Simulation summary

Q: What does GGA-PBEsol give for In<sub>2</sub>Sn(100) surface [C2/m, #12] (slab thickness = 10.0 Å) (remark: doubtful)?
A: The density of states within about 0.2 eV of the Fermi level is 0.466 states/eV per atom.

Task: estimate the HSE12s result for a neutral Mg-on-Al antisite in CaMgAl [C2/m] (36-atom cell).
Answer: density of states within about 0.4 eV of the Fermi level 0.472 states/eV per atom

Task: estimate the r²SCAN result for perovskite GdInO<sub>3</sub>.
Answer: formation energy -2.76 eV per atom

Task: estimate the PET-OMAD-S (machine-learned potential) result for Sr<sub>2</sub>Au<sub>3</sub>Al<sub>6</sub>(10-10) surface [P-62m, #189] (slab thickness = 6.9 Å).
Answer: surface energy 0.96 J/m²

Task: estimate the DFT-LDA result for the (101) surface of Cs3Au2Br [P4/mmm] (8.0 Å film).
Answer: electron affinity 2.12 eV

Task: estimate the r²SCAN result for U<sub>2</sub>PN<sub>2</sub>(11-20) surface [P-3m1, #164] (slab thickness = 7.5 Å).
Answer: density of states within about 0.2 eV of the Fermi level 0.569 states/eV per atom, spin polarisation near the Fermi level 97.76 % and largest spin moment on one atom 1.650 μB

Q: What does HISS give for a neutral B vacancy in NpB2 [P6/mmm] (24-atom cell)?
A: The density of states within about 0.4 eV of the Fermi level is 0.250 states/eV per atom, the net spin moment of the cell is 0.001 μB and the largest spin moment on one atom is 2.796 μB.

Task: estimate the DFT-LDA result for a neutral native Cl interstitial (Cl<sub>i</sub>) in AgTl<sub>2</sub>CrCl<sub>6</sub> [C2/m, #12] (vs. pure elements, 30 atoms/cell) (remark: doubtful: it includes the strain energy of another functional's geometry).
Answer: formation energy -0.55 eV

Task: estimate the optB88-vdW result for VIr2 [I41/amd].
Answer: magnetic moment 0.08 μB per atom

Q: What does HSE give for a neutral C-on-Au antisite in KAuC2 [P4/mmm] (32-atom cell)?
A: The net spin moment of the cell is 1 μB and the largest spin moment on one atom is 0.193 μB.

Task: estimate the GGA-PBEsol result for Lu3Sc3Al2N [Fmm2].
Answer: longitudinal speed of sound in a polycrystal 4.766 km/s, transverse speed of sound in a polycrystal 2.863 km/s and elastic Debye temperature 346.4 K

Q: What does r²SCAN give for Ta<sub>4</sub>V<sub>4</sub>FeCo<sub>3</sub> [P422, #89]?
A: The volume is 14.0 Å³ per atom.

Q: What does r2SCAN+rVV10 give for tetragonal BaTiO<sub>3</sub> [P4mm, #99]?
A: The calculated widest gap near the Fermi level is 2.263 eV and the calculated gap between filled and empty levels is 2.263 eV.
In the lab, it shows a band gap of 3.05 eV (ceramic, 298 K).

Q: What does GGA-PBEsol give for a film, in (110) orientation, of Sn<sub>3</sub>AsTe<sub>2</sub> (approximately 12 Å thick, indexed in the ordered unit cell, with Pb on the outermost Sn sites)?
A: The work function is 4.31 eV.

Task: estimate the N12 result for a substitutional Sb impurity at the Se site (Sb<sub>Se</sub>) (2-fold site) in PtTeSe<sub>4</sub> [C2/m, #12] (1/24 substitution).
Answer: density of states within about 0.4 eV of the Fermi level 0.382 states/eV per atom

Q: What does HSE give for TiRuGe [Pnma, #62]?
A: The density of states within about 0.4 eV of the Fermi level is 0.192 states/eV per atom.